DFT results

1. Ni₂HfGe₂(100) surface [P4/nmm, tetragonal], 5.6 Å slab: r²SCAN+rVV10 density of states within about 0.2 eV of the Fermi level 0.656 states/eV per atom
2. VWGeSi₃(110) surface [P4mm, tetragonal], 9.0 Å slab: r²SCAN+SOC density of states within about 0.2 eV of the Fermi level 0.622 states/eV per atom
3. Pt₄NiCu₄(001) surface [I4/mmm, tetragonal], 3.7 Å slab: PBEsol density of states within about 0.2 eV of the Fermi level 1.223 states/eV per atom, spin polarisation near the Fermi level -38.81 %, largest spin moment on one atom 0.917 μB
4. Mg₅La₂Sc(100) surface [I4/mmm, tetragonal], 5.0 Å slab: r2SCAN (remark: doubtful: the cells may differ in a second way, such as a distortion that only some of them made, so their differences needn't come from the stated change) density of states within about 0.2 eV of the Fermi level 0.736 states/eV per atom